At the AM05 level, silicon replacing carbon (Si_{C}) (next to 2 Nb, 3 Ta and 1 Ti) in triclinic TiNb2Ta3C6 in P-1 (1/12 substitution) (remark: doubtful: it includes the strain energy of another functional's geometry) shows a substitution energy of 3.31 eV.
According to N12, the (11-20) surface of RbCdInCl6 in P312 (10.0 Å film) has an ionisation energy of 7.18 eV.
At the r²SCAN level, a neutral Si vacancy (site 1 of 3) in Ca2Cu4Si3P in P4mm (30-atom cell) shows an average DOS within approximately ±0.4 eV of the Fermi level of 0.268 states/eV per atom.
At the SOGGA level, trigonal NiBa2F6(10-10) surface in P-3m1 (slab thickness = 9.9 Å) shows a maximum site-projected spin moment of 1.658 μB.
At the PET-OMat-S (machine-learned potential) level, TaV3Ga2C2 in P3m1 shows a formation energy of -0.53 eV/atom.
According to PET-OMat-S (machine-learned potential), monoclinic Al4Cu3Ir4Mo in C2 has a V/N of 14.0 Å3/atom.
At the OFR2 level, trigonal PdZrTe4 in P-3m1 shows an average DOS within approximately ±0.4 eV of the Fermi level of 0.408 states/eV per atom.
According to r²SCAN, rhombohedral Ga2PdSr(11-20) surface in R-3m (slab thickness = 10.8 Å) has an average DOS within approximately ±0.2 eV of the Fermi level of 0.706 states/eV per atom.
According to HSE06, nickel replacing copper (Ni_{Cu}) in eta-Cu2Ti4O (1/8 substitution) has an average DOS within approximately ±0.4 eV of the Fermi level of 0.320 states/eV per atom, a spin polarisation of the electronic states near the Fermi level of -9.85 %, a total spin magnetic moment of the cell of 10.37 μB and a maximum site-projected spin moment of 0.503 μB.
At the PBEsol level, monoclinic AlGaP2(001) surface in P2/m (slab thickness = 6.5 Å) shows an electron affinity (EA) of 3.34 eV.
According to rVV10, triclinic KC2N5H4O6 in P1 has a formation energy of -0.54 eV/atom.
According to EAM (force field), monoclinic Au2Pd6Zr(100) surface in C2/m (slab thickness = 16.8 Å) has a specific surface energy of 1.54 J/m².